Computed values

- excess Ag atom dissolved in methylated organosilicate (SiCOH), one –CH3 per Si, charge state q = 0, lowest-energy site per supercell, averaged over supercells: DFT (r2SCAN) (remark: the glass is a bond-switching model) Bader effective charge of Ag, positive for electron loss 0.09 e, total magnetic moment 1 μ_B
- low-cristobalite SiO<sub>2</sub>(101) carrying 4.9 single (Q³) SiOH groups per 100 Å², reaction O-H* + Ti(OMe)4 → O-Ti(OMe)3* + MeOH (first ligand exchange), simulation box cross-sectional area: 1.63 nm2: r²SCAN+rVV10 saddle-point distance R(H···O) of the bond formed in the reaction 1.34 Å, saddle-point distance R(Ti···O) of the bond formed in the reaction 2.24 Å, TS bond length of the scissile O-H bond 1.11 Å, TS bond length of the scissile Ti-O bond 2.11 Å
- interstitial C close to the interface of a nitrided SiO<sub>2</sub> layer on 4H-SiC(11-20), 0.9 Å into the 4H-SiC from interface 2, bonded to 1 O at charge +2, bonded to 1 N + 3 Si at charge -2: hybrid DFT (HSE06) (remark: one site in one model; includes a wider rearrangement of the stack; this method missed its lab check; includes rebonding) Franck–Condon level for -2 → -1 above the valence band top of 4H-SiC 1.71 eV, reorganisation energy released in charge state -1 after vertical charge transition from -2 1.35 eV, 1D configuration coordinate offset ΔQ, charge states -1/-2 10.6 amu^½ Å
- cubic carbon (Fd-3m), hydrogen interstitial at the extrinsic Frank partial, Burgers vector 1/3⟨111⟩, line along ⟨110⟩, fault plane (111), core structure: 5/7 ring, with every atom fourfold, one defect per 10.1 Å of line: DFT (r2SCAN) (remark: not checked against measurements) charge transition level ε(+1/0) at the dislocation core, relative to the bulk VBM 0.23 eV, charge transition level ε(0/-1) at the dislocation core, relative to the bulk VBM 2.51 eV, (+1/0) transition level above the bulk valence band maximum for the defect in bulk material 1.00 eV, (0/-1) transition level above the bulk valence band maximum for the defect in bulk material 3.39 eV
- CdI2-type hafnium disulfide, C<sub>Hf</sub> defect: r²SCAN+rVV10 with HSE06 band edges (remark: a charge may not be stable; a further charge may be stable) max. stable charge state q 2 e
- WCl5 adsorbed on hydroxylated bixbyite In2O3(111), with 3.4 bridging OH per nm², coverage 0.56 per nm², intact: r²SCAN+rVV10 (remark: the gap nearly closes, so it's sensitive to the cell and method; a bond of the surface opens) shortest bond length between an Cl atom of the adsorbate and an In atom of the surface 2.59 Å, shortest bond length between an W atom of the adsorbate and an O atom of the surface 1.75 Å, largest W-Cl bond length change upon adsorption 0.362 Å
- perfect crystal of C11b WSi2, uniaxially strained normal to (112) at 0 K, clamped laterally, no shear deformation, smallest cell, slip suppressed by construction: RPBE (remark: not checked against measurements) theoretical strength σ<sub>th</sub> (maximum normal stress in tension) 32.5 GPa
- surface reaction between RhCl(CO)<sub>2</sub>* and AlH<sub>3</sub>* giving AlH<sub>3</sub>Cl* and Rh(CO)<sub>2</sub>* on rhodium (111): harmonic transition-state theory on optB88-vdW//rev-vdW-DF2 (remark: the same calculation in rev-vdW-DF2 missed its lab check on barriers; a ligand is bound by another atom than usual) log10 of the reverse reaction rate per site in s⁻¹ at unit coverages and 300 °C 0.0
- amorphous oxide with a metal composition of In:Ga:Zn = 2:1:2, 9 non-hydroxyl O atoms (those within 4 Å of the defect) at interstitial H (charge -1; as a hydroxyl; nearest metals Zn at 2.5 Å, In at 2.8 Å, In at 3.0 Å, In at 3.1 Å and Zn at 3.2 Å): DFT (r2SCAN) (remark: not checked against measurements; a learned potential made the glass; metals trap two of the electrons, and in HSE06 such forms are almost never as stable as charge +1; without the cell's charged background, about 0.2 eV higher per unit of positive charge) mean O 1s binding energy shift in the initial-state approximation, relative to the same atoms without the defect -0.04 eV
- CH<sub>3</sub>NH(ads) → CH<sub>2</sub>NH(ads) + H(ads) on RuAl(110) with mixed Al/Ru termination: optB88-vdW//rev-vdW-DF2 (remark: not checked against measurements) reaction energy with each species adsorbed separately -0.30 eV
- amorphous oxide with a metal composition of In:Ga:Zn = 5:1:6, In atom (bonded to 5 O; to 4 O without the defect; 2.59 Å from the defect) at interstitial H (charge +1; as a hydroxyl; nearest metals Zn at 2.4 Å, Zn at 2.4 Å, In at 2.6 Å, Ga at 2.7 Å and In at 2.9 Å): DFT (r2SCAN) (remark: such values missed their lab check, which had only other elements; a learned potential made the glass) quadrupole coupling constant C_Q of ¹¹⁵In 288 MHz, EFG asymmetry parameter η 0.70
- manganese diffusion along the (11-22)[1-100] symmetric tilt grain boundary in hexagonal close-packed ruthenium: DFT (r2SCAN) (remark: this method missed its lab check) activation energy Q for diffusion parallel to [1-100], incl. any defect formation 4.16 eV, activation energy Q for diffusion parallel to [11-2-3], incl. any defect formation 3.47 eV, activation energy difference relative to bulk diffusion, along the easiest direction -1.51 eV, Q<sub>gb</sub>,min − Q<sub>bulk</sub> + E<sub>seg</sub> -1.69 eV
- otherwise H-covered Si(110), those unreacted Si-H bonds that were held in place (9 per cell) around the step SiH4(g) → SiH3* + H* (at two bonded surface atoms (bare Ge and bare Ge)), 1.3 nm² cell: finite-field PBEsol (remark: not checked against measurements; each bond is taken as a local mode) total IR int. of their str. modes (before step, out-of-plane E-field) 65 km/mol
- SiH<sub>3</sub>N(CH<sub>3</sub>)<sub>2</sub> on silicon-terminated tetragonal MoSi<sub>2</sub>(112) with a pre-existing (CH<sub>3</sub>)<sub>3</sub>CN coverage of 2.4 per nm², slab area 1.65 × 10⁻¹⁴ cm² per cell: rev-vdW-DF2 total net Bader charge summed over the adsorbate atoms 0.00 e, adsorption-induced work function change 0.08 eV, highest adsorbate normal-mode frequency (harmonic approximation) 3010 1/cm
- amorphous In-Ga-Zn oxide (In:Ga:Zn = 3:1:1), O atom (bonded to 4 In at 2.14 to 2.24 Å), defect-free, quenched sample 6: DFT (r2SCAN) (remark: such values missed their lab check; a learned potential made the glass) C_Q(¹⁷O) -1.73 MHz, EFG asymmetry parameter η 0.89
- second transition state in the aqueous cleavage of the Si-C bond of SiF3-CH2NH2 (a cluster model of a low-k film, as made or after a plasma) by water, 3 further explicit waters, in pure water, associative path; at this point: Si-O forms: B3LYP-D4/C-PCM length of the Si–C bond to the leaving group 1.932 Å, imaginary frequency magnitude 76 1/cm, length of the forming Si–O bond 2.372 Å, angle between the forming bond and the leaving-group bond 79 deg